Q: What does rigid-ion Morse (force field) give for bazirite (barium zirconium trisilicate) (-3% isotropic strain within the (0001) plane)?
A: The strain energy is 12.60 meV atom⁻¹ and the mean biaxial stress (tension positive) is -4.697 GPa.

Task: estimate the PBE result for CsKCl2 in R-3m (+0.5% biaxial strain in the (0001) plane).
Answer: strain energy 0.013 meV atom⁻¹ and mean biaxial stress (tension positive) 0.099 GPa

Task: estimate the CHGNet 0.3.0 (machine-learned potential) result for Ca$_{2}$Pd$_{2}$Ge in Fdd2, No. 43 (-0.5% isotropic strain within the (100) plane).
Answer: strain energy 0.173 meV atom⁻¹ and mean biaxial stress (tension positive) -0.263 GPa

Task: estimate the PET-OMAD-S (machine-learned potential) result for Pd$_{7}$Ga$_{3}$ in C2/m, No. 12 (-2% isotropic strain within the (001) plane).
Answer: strain energy 9.777 meV atom⁻¹ and mean biaxial stress (tension positive) -5.559 GPa

Q: What does GFN1-xTB (tight binding) give for SnSi3C4 in Amm2 (+4.5% uniaxial strain along [001], other dimensions held)?
A: The strain energy is 20.88 meV atom⁻¹ and the uniaxial normal stress (compression negative) is 12.45 GPa.

Task: estimate the SevenNet-0 (machine-learned potential) result for Y$_{2}$Mn$_{2}$O$_{7}$ in Fd$\bar{3}$m, No. 227 ((110) in-plane biaxial strain of +2%, no out-of-plane cell relaxation).
Answer: strain energy 11.29 meV atom⁻¹ and mean biaxial stress (tension positive) 7.477 GPa

Q: What does PBE give for Pt$_{6}$GeSi$_{2}$ in P$\bar{6}$2m, No. 189 (-2% isotropic strain within the (0001) plane) (remark: doubtful)?
A: The strain energy is 4.490 meV atom⁻¹.

Q: What does PET-OMAD-S (machine-learned potential) give for HfSnO$_{4}$ in Cmmm, No. 65 (+2.4% axial strain in the [100] direction)?
A: The strain energy is 6.984 meV atom⁻¹ and the uniaxial normal stress (compression negative) is 7.425 GPa.

Q: What does MACE-MPA-0 (machine-learned potential) give for Pb$_{2}$Sn$_{4}$S$_{3}$Se$_{3}$ in P2/m, No. 10 (-0.8% isotropic strain within the (001) plane)?
A: The strain energy is 0.584 meV atom⁻¹ and the mean biaxial stress (tension positive) is -0.427 GPa.

Q: What does PET-OMat-S (machine-learned potential) give for InGa$_{5}$P$_{3}$As$_{3}$ in Cm, No. 8 ((001) in-plane biaxial strain of -2.25%, no out-of-plane cell relaxation)?
A: The strain energy is 11.77 meV atom⁻¹ and the mean biaxial stress (tension positive) is -3.800 GPa.

Task: estimate the MEAM (force field) result for 6H-carborundum in P6$_{3}$mc, No. 186 (+1% axial strain along [11$\bar{2}$0] at fixed cross-section).
Answer: strain energy 1.386 meV atom⁻¹ and uniaxial normal stress (compression negative) 4.252 GPa

Task: estimate the PET-MAD-S 1.6 (machine-learned potential) result for beta-elemental tin (-2% isotropic strain within the (001) plane).
Answer: strain energy 7.389 meV atom⁻¹ and mean biaxial stress (tension positive) -2.221 GPa

Task: estimate the r2SCAN result for CaPd$_{2}$Ge$_{2}$ in I4/mmm, No. 139 (-1.5% isotropic strain within the (001) plane) (remark: doubtful).
Answer: strain energy 2.536 meV atom⁻¹

Task: estimate the PBEsol result for lanthanum lutetium oxide in P3m1, No. 156 ((0001) in-plane biaxial strain of +1.6%, no out-of-plane cell relaxation) (remark: doubtful).
Answer: strain energy 7.798 meV atom⁻¹

Q: What does AM05 give for ordered Ba0.5Sr0.5HfO3 in P4/mmm (uniaxial strain ∥ [100]: -0.8%)?
A: The strain energy is 0.926 meV atom⁻¹ and the uniaxial normal stress (compression negative) is -2.664 GPa.

Task: estimate the PET-MAD-S 1.6 (machine-learned potential) result for NaBiTi2O6 in R3 (-0.8% uniaxial strain along [0001]).
Answer: strain energy 0.375 meV atom⁻¹ and uniaxial normal stress (compression negative) -1.284 GPa